formula; system; method; remark; result
Si(100)-(2×1) with a monolayer of hydrogen (one H on every dimerized Si); reaction Si-H* + ZrCl4 → Si-Cl* + ZrHCl3 (ligand's swap with surface hydrogen), cell area 1.18 nm²; transition-state theory on r²SCAN+rVV10; "not checked against measurements; the products lie above the transition state"; "log10 k for the surface reaction of the adsorbed reactant (k in s⁻¹, 300 °C) 2.2; log10 k for the surface reaction of the adsorbed reactant (k in s⁻¹, 400 °C) 3.6"
(001)-(2×1) surface of Si, clean away from the reaction site; reaction CH3* + H* → CH4(g) (recombinative desorption) at neighbouring atoms of two dimers in one row (Ge-CH3 and Ge-H), 2.36 nm² supercell; transition-state theory on r²SCAN+rVV10; "this method missed its lab check on barriers; the reference surface relaxed to a lower form"; "base-10 logarithm of the barrier-crossing rate constant in s⁻¹ at 400 °C -4.1; base-10 logarithm of the barrier-crossing rate constant in s⁻¹ at 600 °C -0.2; base-10 logarithm of the barrier-crossing rate constant in s⁻¹ at 800 °C 2.3; base-10 logarithm of the barrier-crossing rate constant in s⁻¹ at 1000 °C 4.0"
otherwise clean Ge(001)-2×1; "reaction SiH2Cl* → SiHCl* + H* (decomposition of an adsorbed fragment; the group's H moves to a surface Ge atom that is bonded to its site, and its Si atom bonds to a surface Ge atom that is bonded to its site) at neighbouring atoms of two dimers in one row (Ge-SiH2Cl and Ge-Cl), 2.56 nm² cell"; transition-state theory on r²SCAN+rVV10; "this method missed its lab check on barriers; a state with two lone dangling bonds may have a lower, spin-polarized form"; "log10[k(300 °C)/s⁻¹], starting from the first state of the path 6.7; log10[k(400 °C)/s⁻¹], starting from the first state of the path 7.6; log10[k(500 °C)/s⁻¹], starting from the first state of the path 8.3"
a-SiO2 surface, OH coverage 4.1 nm⁻²; reaction O-H* + SiMe3(NC4H8) → O-SiMe2(NC4H8)* + CH4 (first ligand exchange), 1.45 nm² supercell; transition-state theory on r²SCAN+rVV10; "this method missed its lab check on barriers; a barrierless path may exist; one patch of a glass that a learned potential made; the reference surface relaxed to a lower form"; "log10 k (s⁻¹) for barrier crossing from the adsorbed state, 100 °C -7.7; log10 k (s⁻¹) for barrier crossing from the adsorbed state, 200 °C -3.5; log10 k (s⁻¹) for barrier crossing from the adsorbed state, 300 °C -0.7; log10 k (s⁻¹) for barrier crossing from the adsorbed state, 400 °C 1.3"